| crystal | theory | Ir-F bond length in the transition state (breaking bond) [Å] | transition-state F–Si distance for the bond being formed [Å] | ν‡ (magnitude of the imaginary frequency, fixed slab) [cm⁻¹] | net QTAIM charge on the adsorbate in the transition state [e] | zero-point vibrational energy correction to the forward reaction barrier [eV] |
|---|---|---|---|---|---|---|
| reaction IrF₆* + Si* → IrF₅* + SiF* on the Ir(111) surface | rev-vdW-DF2 | 2.32 | 2.35 | 149 | -0.37 | -0.03 |